Simulation summary

According to r2SCAN hyperfine tensors, the NV⁻ defect in diamond containing 0.55% carbon-13 and strained by (+0.5, +0.5, 0)% has a nuclear spin memories per defect of 0.221.
According to DFT (r2SCAN), a (031) slab of Mg-Pd-Pt compound Mg3PdPt4 (space group Pbam, no. 55) has an E_surf of 1.55 J/m².
At the DFT (r2SCAN) level, Be3Te2Se (space group Cmc21) (temperature: 300, carriers: holes, doping: 19) shows a hole deformation potential of 2.2 eV, a clamped-ion permittivity ε∞ used for AMSET transport calculations of 6.5, a total (electronic + ionic) dielectric constant passed to AMSET of 8.0, a polar phonon effective energy ħω_eff of 63 meV and an AMSET input longitudinal modulus of 127 GPa.
According to our DFT code (PBEsol), SiO2: α-quartz with 1 O, 1 P and 3 H added, and 1 Si removed, in charge state +1, structure 10312a has a ΔE vs. initial structure of -1.36 eV.
According to DFT (PBE), RuB (ruthenium monoboride) (space group P63/mmc, no. 194) has a crystal density of 9.10 g cm⁻³, an energy above the convex hull of competing phases of 166 meV per atom, a cohesive energy per atom of 6.66 eV/atom and a N(EF) of 0.76 per eV per atom.
According to DFT (r2SCAN), LiSrPtSb (space group F-43m) has a net spin moment of 0.00 μB/atom.
At the VASP (PBEsol with hybrid band edges) level, Na-doped (10^18.4 cm⁻³) SnS alloyed with 25% SnSe and grown at 300 °C with an anion share of 1 (remark: in holes, at the solubility limit) shows a log₁₀(doping limit/cm⁻³) of 19.64.
According to DFT (PBE), BaIr2Sn2 (space group I4/mmm) has a crystal density of 10.34 g cm⁻³, an energy above the convex hull of competing phases of 45 meV per atom, a cohesive energy per atom of 4.96 eV/atom and a N(EF) of 0.32 per eV per atom.
At the DFT (PBE) level, the Cu Σ5(310) grain boundary co-doped with B and Ti shows a specific grain-boundary energy of -1.07 J/m², a segregation energy E_seg of -1.26 eV per solute, a segregation energy E_seg of the most weakly bound solute atom of -1.19 eV and a GB expansion of 1.11 Å.
According to DFT (r2SCAN), Hf2Al5 (space group Cmcm) has a net spin moment of 0.00 μB/atom.
According to DFT (r2SCAN), SrNi2B2 (space group I4/mmm) has a crystal density of 5.47 g cm⁻³, a cohesive energy per atom of 4.94 eV/atom and a N(EF) of 0.58 per eV per atom.
According to DFT (r2SCAN), a (111) slab of fluorite-type platinum dialuminide has an E_surf of 1.29 J/m².
According to DFT (r2SCAN), Ca(N3)2 (calcium diazide) (space group Fddd, no. 70) has a crystal density of 2.24 g cm⁻³, an energy above the convex hull of competing phases of 76 meV per atom and a cohesive energy per atom of 4.60 eV/atom. Measurements on Ca(N3)2 (Fddd) find a density of 2.2 g/cm³.
According to DFT (PBE), the Pt-Al compound Pt2Al (space group Fm-3m, no. 225) has an average volume per atom of 16.5 Å³ per atom.
At the DD-r2SCANH with spin-orbit coupling level, cubic perovskite caesium calcium chloride shows a computed band gap of 8.82 eV.
At the r2SCAN+rVV10 level, a (131) slab of AcAlN2 (actinium aluminum nitride) (space group Cmce, no. 64) shows an E_surf of 1.54 J/m².